First-principles data

When SiCl3* dissociation to SiCl2* + Cl* on the CoSi2(110) surface exposing both Co and Si is calculated with rev-vdW-DF2 (remark: this method missed its lab check), the forward barrier Ea,fwd, referenced to the adsorbed reactant is 0.15 eV.